Simulation summary

Si, Ni_{i}–S_{Si} center, charge +2, atom: Ni with 1 S at 2.16 Å and 5 Si at 2.26 to 2.57 Å, part of the defect / r²SCAN ΔSCF (remark: such values missed their lab check, which had only other elements; one k-point can split like atoms by about 0.3 eV) / Ni 2p core-level binding energy shift relative to interstitial Ni in charge state 0: 1.04 eV / initial-state component of the Ni 2p XPS chemical shift, referenced to the nickel interstitial in the 0 charge state: 1.14 eV / final-state screening term in ΔEB(Ni 2p) relative to Ni_i(q = 0): -0.10 eV
gaseous BCl2(hmds), name: (bis(trimethylsilyl)amino)dichloroborane / B2GP-PLYP-D3(BJ)//ωB97X-D3(BJ) / vertical ionization energy: 9.39 eV
otherwise clean (110)-oriented AlSb surface, reaction C2H5* + H* → C2H6(g) (recombinative desorption) at two bonded surface atoms (Al-C2H5 and Sb-H), 1.61 nm² slab cell / RPBE//r²SCAN+rVV10 (remark: r2SCAN+rVV10 missed its lab check on barriers) / barrier height: 1.10 eV / reverse activation barrier measured from the adsorbed final state: 1.60 eV
ZrB2 (P6/mmm, No. 191), AlB2-type, uniaxial tension along [0001], other stress components relaxed / r2SCAN / volume change at 1% tensile strain: 0.6 % / volume change at 2.5% tensile strain: 1.6 % / volume change at 5% tensile strain: 3.2 % / volume change at 7.5% tensile strain: 4.9 % / volume change at 10% tensile strain: 6.6 % / volume change at 12.5% tensile strain: 8.4 %
InP, Sn_{In}–P_{In} center, charge +1, Cs symmetry, local vibrational mode: the 8th highest of 11, mostly of atoms other than the defect's P, in a phonon gap / r2SCAN / highest proportion of the mode's vibrational kinetic energy localised on any one of the 3 P neighbours 2.26 Å from the P of the defect: 0.64 / fraction of the mode's kinetic energy on one P atom 2.26 Å from the defect P (2nd largest among 3 such atoms): 0.13 / fraction of the mode's kinetic energy on a nearby In atom: 0.08 / mode kinetic energy fraction on the 3rd largest contributor of the 3 P neighbours 2.26 Å from the defect's P: 0.04 / mode kinetic energy fraction on the defect P: 0.03
HfZrO4 (Pc, No. 7), Mn_{Hf}, polar orthorhombic phase, Hf and Zr in alternate (001) planes, charge +1, spin 2, about C1 symmetry, nucleus: O with 2 Hf at 2.01 to 2.23 Å and 1 Zr at 2.16 Å, 4.01 Å from the atom with the most spin / PBEsol on HSE06 geometries (remark: a state with opposed spins is lower; the ground state is unsure) / a_iso(¹⁷O): -1.71 MHz / ¹⁷O anisotropic HFCC A_aniso (A∥ = A_iso + 2A_aniso): -3.35 MHz / ¹⁷O CQ: 1.55 MHz / Voronoi spin population of the atom: 0.082 electrons
a-InGaZnO (In:Ga:Zn = 2:3:1), Ga atom (neighbours O at 1.81, 1.85 and 1.85 Å; nearest metal In at 2.97 Å; 1.63 Å from the defect) at an O vacancy with one H 2.3 Å away (charge 0; as H on metal; the missing O was bonded to 2 In and 1 Ga; the metals nearest to the vacant site are Ga at 1.6 Å, In at 1.9 Å, In at 3.3 Å, In at 3.4 Å and Ga at 3.6 Å) / HSE06 on r²SCAN geometries (remark: not checked against measurements; a learned potential made the glass; this method's Ga and In couplings were 30 to 70% too small in two measured radicals; the isotropic part lacks core polarization; this form is never the stable one in HSE06) / Fermi contact term of the ⁶⁹Ga nucleus: 940 MHz / ⁶⁹Ga hyperfine tensor principal component with the smallest absolute value: 880 MHz / principal value of A(⁶⁹Ga) with the second-largest magnitude: 886 MHz / principal value of A(⁶⁹Ga) with the largest magnitude: 1053 MHz
ZrC (Fm-3m, No. 225), palladium diffusion by exchange with a vacancy, substituting for C, as a complex with a vacant C site / r2SCAN / magnetic moment of Pd in the lowest-energy state: 0 Bohr magnetons / relaxation volume in the lowest-energy state: 15.7 Å3 / shortest Pd-Zr distance in the lowest-energy state: 2.51 angstrom
alpha-Ga2O3 (R-3c, No. 167), Ca_{Ga} / DD-RSH-CAM (remark: the carriers may be the host's own; a charge may not be stable; a further charge may be stable; this method missed its lab check) / max. stable charge state q: 2 e
Si-N bond breaking by aqueous N(CH3)4⁺/OH⁻ etchant in the Si nitride model cluster Si(NHSiH3)(NH2)2-NHSiH3, microsolvated by 3 additional H2O, c(preassociated etchant) = 1 mol/L, associative path / ωB97M-V/C-PCM//B3LYP-D4 (remark: this method missed its lab check; in ωB97M-V/SMD it lies below a neighboring minimum, so is no barrier from that side) / Gibbs free energy of TS3 (Si-N bond cleavage) relative to the separated reactants at 25 °C: 43.0 kJ/mol
amorphous ternary oxide containing indium and zinc in a mole ratio of 1 to 1, O atom (neighbours Zn at 1.92 Å (which has 4 O), In at 2.10 Å (5 O), In at 2.11 Å (6 O)), defect-free quenched configuration #5, spectral broadening 1 eV, measured ZnO peak used as the energy calibration standard / r²SCAN with a full core hole (remark: not checked against measurements; a learned potential made the glass) / X-ray absorption cross-section σ at O K-edge peak 1 of 3: 0.76 Mb / σ_peak (O K-edge, 2nd of 3 peaks): 0.86 Mb / O K-edge absorption cross section at the 3rd of 3 peaks: 0.30 Mb
bare C54-phase TiSi2(001), C atom (bonded to 3 H and C, and to Ti of the surface; one of 2 alike) of intact adsorbed Ti(OiPr)4, at a coverage of 0.64/nm² / PBEsol ΔSCF on r²SCAN+rVV10 geometries (remark: its lab check passed, but had no case like this; the thin slab distorts; the surface is metastable, as it has a lower form) / C 1s binding energy (referenced to the Fermi level, calibrated to one measured line): 285.03 eV
amorphous ternary oxide containing indium and zinc in a mole ratio of 1 to 2, Zn atom (bonded to 5 O; 3.68 Å from the defect) at an O vacancy with one H 2.9 Å away (charge -1; as H on metal; the missing O was bonded to 1 In and 3 Zn; the metals nearest to the vacant site are Zn at 1.5 Å, Zn at 1.6 Å, Zn at 1.9 Å, In at 2.7 Å and In at 2.9 Å) / LAK on r²SCAN geometries (remark: such values missed their lab check; a learned potential made the glass; metals trap two of the electrons, and in HSE06 such forms are almost never as stable as charge +1) / ⁶⁷Zn quadrupolar coupling constant C_Q: 17.5 MHz
acid hydrolysis of the Si–O bond in the SiO2 cluster model SiF3-OSiH3 by aqueous H3O⁺, no added explicit waters, c(etchant) = 1 mol dm⁻³, via an associative pathway / PBE0-D3(BJ)/SMD//B3LYP-D4 (remark: this method missed its lab check; the change with temperature is unreliable; with so few waters the barrier may be far off) / log10 of the reaction rate per bond in 1/s from the Eyring equation at 80 °C with 1 M etchant: -4.6 / log10 of the reaction rate per bond in 1/s from the Eyring equation at 160 °C with 1 M etchant: -2.5
gaseous AsCl2(OtBu), name: (tert-butoxy)dichloroarsine / G0W0@ωB97X-D3(BJ)//ωB97X-D3(BJ) / binding energy of occupied level 1, counted from the highest, with levels of like energy grouped: 10.4 eV / binding energy of occupied level 2, counted from the highest, with levels of like energy grouped: 10.9 eV / binding energy of occupied level 3, counted from the highest, with levels of like energy grouped: 11.2 eV / binding energy of occupied level 4, counted from the highest, with levels of like energy grouped: 11.3 eV / binding energy of occupied level 5, counted from the highest, with levels of like energy grouped: 11.8 eV / binding energy of occupied level 6, counted from the highest, with levels of like energy grouped: 12.3 eV
atomic N adsorbed on hydroxylated α-Al2O3(0001), with 5.1 terminal OH and 5.1 bridging OH per nm², surface coverage 0.73 /nm² / HSE06-D3//r²SCAN+rVV10 (remark: not checked against measurements; at best metastable, as a reacted form is lower in r2SCAN+rVV10) / E_slab+ads − E_slab − E_ads,free: -0.07 eV / adsorption energy using one-half the total energy of free N2 as the zero: 4.84 eV
wurtzite ZnO with Cd on 25% of the cation sites, (0001) film at +2% biaxial strain, one quasi-random Zn36Cd12O48 cell, uniform polarization reversal through the layered hexagonal structure / PBEsol (remark: not checked against measurements) / ferroelectric switching energy barrier: 143.1 meV per formula unit / ΔE between final and initial polarization states, E_final − E_initial, with dopants kept on their original sites: 0.6 meV per formula unit / spontaneous polarization Ps (half the switched charge along c): 70.8 μC/cm2
Ta_1 on Mo(100) / transition-state theory on r²SCAN+rVV10 with PBEsol's prefactor (remark: this method missed its lab check on barriers; the slab's magnetism may be an artefact) / per-path rate constant for hopping in the lowest-barrier direction at 25 °C: 1.4e-08 s⁻¹ / per-path rate constant for hopping in the lowest-barrier direction at 100 °C: 0.00016 s⁻¹ / per-path rate constant for hopping in the lowest-barrier direction at 250 °C: 7.4 s⁻¹ / per-path rate constant for hopping in the lowest-barrier direction at 400 °C: 2800 s⁻¹
amorphous In-Ga oxide (In:Ga = 1:2), In atom (bonded to 5 O; 3.28 Å from the defect) at an O vacancy holding two H (charge +2; as one H on metal and a hydroxyl; the missing O was bonded to 2 Ga; nearest metals Ga at 1.8 Å, Ga at 2.0 Å, Ga at 2.7 Å, In at 3.3 Å and In at 3.5 Å) / HSE06 on r²SCAN geometries (remark: such values missed their lab check, which had only other elements; a learned potential made the glass) / indium-115 quadrupolar coupling C_Q: 276 MHz
gaseous SiCl2(NEt2), name: dichloro(diethylamido)silicon / G0W0@ωB97X-D3(BJ)//ωB97X-D3(BJ) (remark: not checked against measurements) / binding energy of occupied level 13, counted from the highest, with levels of like energy grouped: 13.8 eV / binding energy of occupied level 14, counted from the highest, with levels of like energy grouped: 13.9 eV / binding energy of occupied level 15, counted from the highest, with levels of like energy grouped: 14.7 eV / binding energy of occupied level 16, counted from the highest, with levels of like energy grouped: 15.2 eV / binding energy of occupied level 17, counted from the highest, with levels of like energy grouped: 15.9 eV / binding energy of occupied level 18, counted from the highest, with levels of like energy grouped: 16.2 eV
gas-phase ligand-exchange reaction Ir(acac)(1,5-cod) + BCl3 → Ir(1,5-cod)Cl + BCl2OC(CH3)(CHC(CH3)(O)), acac: acetylacetonate, cod: 1,5-cyclooctadiene / r²SCAN-D4//ωB97X-D3(BJ) (remark: not checked against measurements) / enthalpy of reaction at 298 K: -23.5 kJ/mol
H2O2 + Ge(GeH3)3(OGeH3) reaction yielding Ge(OOH)(GeH3)3 + GeH3(OH) in water, pure water as a continuum only, non-dissociated solutes at 1 mol/L / ωB97M-V/SMD//B3LYP-D4 (remark: checked against only a few measurements) / G(products) − G(reactants) at 25 °C: -3.1 kJ/mol / electronic reaction energy ΔE: 2.4 kJ/mol
Si36F8O68 model of FSG (SiOF) containing 7 atom % F, reaction Si-O + HBr → Si-Br + H-O of one molecule with one Si-O bond, for one 1.63 Å Si–O bond selected for low product energy, attacked Si coordinated by 4 O, leaving O by 2 Si, Si–O–Si angle 128° / r²SCAN+rVV10 (remark: barely checked against measurements; the glass is a bond-switching model; probably about 0.2 eV too low, to judge by coupled cluster on molecules; the highest of 2 saddles) / E(TS) − E(free molecule) − E(empty glass): 2.32 eV / transition-state energy above the molecule's lowest state beside the bond: 2.20 eV
TiAlN2 (I41/amd, No. 141), V_Ti–I complex, I with 6 N and 3 Ti neighbours, one Al moved onto an Ti site / r2SCAN (remark: rough, from a coarse k-mesh) / defect relaxation volume: 14.2 Å3
amorphous ternary oxide containing gallium and zinc in a mole ratio of 1 to 2, Zn atom (bonded to 3 O and 1 H; to 4 O without the defect; 1.75 Å from the defect) at interstitial H (charge -1; as H on metal; nearest metals Zn at 1.6 Å, Zn at 1.8 Å, Ga at 3.2 Å, Ga at 3.4 Å and Zn at 3.5 Å) / HSE06 on r²SCAN geometries (remark: such values missed their lab check; a learned potential made the glass; usually not the lowest form at this charge; includes a lasting rearrangement of the glass) / ⁶⁷Zn quadrupolar coupling constant C_Q: 45.0 MHz
polar o-Hf0.5Zr0.5O2 with 6.25% of the cations replaced by Ag and 4.69% of the O sites left vacant as compensation, 0 GPa, one Hf15Zr15Ag2O61 quasirandom supercell, lowest of the unconstrained ferroelectric switching paths found, 32 formula units / r²SCAN+rVV10 / average volume per cation in the transition-state structure: 33.78 Å3 / calculated energy band gap (at the transition state): 2.94 eV
amorphous Si3N4 with 4.3 F and 4.3 NH per nm², etch step H(g) → H (on the site's neighbour N), with none of the surface's bonds parted (the first reaction of H• near the Si-N back bond (to *NH) of (*N)2(*NH)SiF), near the site: one N that starts bonded to H at 1.01, Si at 1.69 and Si at 1.71 Å, 1.16 nm² cell / HSE06-D3(BJ)//r²SCAN+rVV10 (remark: not checked against measurements; one patch of a glass that a learned potential made; one site of one small amorphous model; the surface is metastable, as it has a lower form) / adsorption energy E_ads before reaction (negative = exothermic): -0.02 eV
a-InGaZnO (In:Ga:Zn = 1:1:4), Zn atom (with a share of the trapped electrons; neighbours O at 1.95, 2.00 and 2.09 Å; nearest metal Zn at 2.59 Å; 4.69 Å from the defect) at interstitial H (charge -1; as a hydroxyl; nearest metals Zn at 2.3 Å, Zn at 2.5 Å, Zn at 2.5 Å, Zn at 2.6 Å and Ga at 2.9 Å) / LAK ΔSCF on r²SCAN geometries (remark: not checked against measurements; a learned potential made the glass; it may ionize in a larger cell; metals trap two of the electrons, and in HSE06 such forms are almost never as stable as charge +1; includes a lasting rearrangement of the glass; without the cell's charged background, about 0.2 eV higher per unit of positive charge) / Zn 2p XPS binding energy shift vs. the mean over Zn atoms in the defect-free film: -0.29 eV
reaction C2* → 2 C* on Al/Co-terminated CoAl(110) precovered with 6.6 AlCl per nm², simulation cell of 0.91 nm² in the surface plane / r²SCAN+rVV10//rev-vdW-DF2 (remark: not checked against measurements; the slab's lower magnetic state isn't used) / ΔEr (each adsorbed species calculated separately): -0.23 eV
Si0.5Ge0.5(100)-(2×1):Cl (one Cl per dimer atom), etch step (*Ge)2GeCl2 → the surface without it + GeCl2(g) (GeCl2 leaving; once the site has reacted with 1 HCl), at the Ge that starts bonded to Cl at 2.17, Cl at 2.18, Ge at 2.45 and Ge at 2.46 Å, whose 2.45 Å bond breaks, whose 2.46 Å bond breaks, 1.22 nm² cell / HSE06-D3(BJ)//r²SCAN+rVV10 (remark: r2SCAN+rVV10 missed its lab check on barriers; includes the strain of a crowded layer; one random arrangement of the alloy) / ΔE‡: 1.68 eV / back-reaction barrier from an intermediate: 0.77 eV / overall reaction barrier, taken as the greatest climb from any state to a later one on the energy profile including desorption: 2.13 eV
aqueous cleavage of the Si-H bond of Si-H at a corner of a ten-atom cage cut from silicon and capped with H, as on a (111) face (a cluster model of silicon) by water (helped by NH3), 3 extra explicit H2O, [etchant] = 1 M, associative pathway / PBE0-D3(BJ)/SMD//B3LYP-D4 (remark: this method missed its lab check; in ωB97M-V/SMD it lies below a neighboring minimum, so is no barrier from that side) / free energy of the third activated complex (H transfer) relative to the sum of the individual reactant free energies at 25 °C: 84.5 kJ/mol
8-formula-unit CaTiO3 perovskite supercell with 1 Na substituted for Ca and 1 Nb for Ti, one quasirandom arrangement, vanishing stress tensor, sp. gr. P1, pseudocubic directions labeled so that a ≤ b ≤ c / LDA (remark: not checked against measurements; the perovskite cell's tilts and polarity may come from its cation order; includes local shifts around the defects) / mean Ti polar displacement along the a axis: 0.009 angstrom / average b-axis polar displacement of titanium atoms: 0.005 angstrom / average polar shift of Ti in the c direction: 0.053 angstrom